Simulation summary

We ran rev-vdW-DF2 on a 2-atom Ag cluster on bare Ge(100), with buckled dimers (p(2×2)) (lowest form found, unreacted with the surface) (remark: the same calculation in r2SCAN+rVV10 missed its lab check; may include a change of the surface itself) and found that its binding energy per atom relative to isolated adatoms (positive = bound) is 0.10 eV and its detachment energy of one atom to an isolated adatom is 0.20 eV.
When Bi_2 cluster on the bare TiSi2(001) surface of the C54 phase (lowest-energy configuration found, surface reaction allowed) is calculated with DFT-PBEsol (remark: the same calculation in r2SCAN+rVV10 missed its lab check; it reacts with the surface, and a lower structure may well be missing; the thin slab distorts; the surface is metastable, as it has a lower form), the binding energy per atom relative to isolated adatoms (positive = bound) is -0.35 eV and the E_b = (E_slab + n E_atom − E_cluster/slab)/n is 3.59 eV.
We ran rev-vdW-DF2 on a cluster of 5 Sn atoms on the 2×1-reconstructed Si(100) surface with one H adsorbed on each dimer atom (most stable structure located, not reacted with the substrate) (remark: the same calculation in r2SCAN+rVV10 missed its lab check; the intact adatom is only metastable; rests on an intact structure that is metastable against reacting with the surface) and found that its binding energy per atom relative to isolated adatoms (positive = bound) is 1.44 eV and its detachment energy of one atom to an isolated adatom is 1.99 eV.
We ran HSE06+D3(BJ)//r2SCAN+rVV10 on Re_6 on the (101) surface of α-cristobalite SiO2 bearing 4.9 F atoms per nm² (most stable structure located, not reacted with the substrate) (remark: the same calculation in r2SCAN+rVV10 missed its lab check; rests on an intact structure that is metastable against reacting with the surface) and found that its binding energy per atom relative to isolated adatoms (positive = bound) is 3.29 eV, its E_b = (E_slab + n E_atom − E_cluster/slab)/n is 3.63 eV and its fragmentation energy, N → 4 + 2 atoms, both fragments adsorbed is 8.37 eV.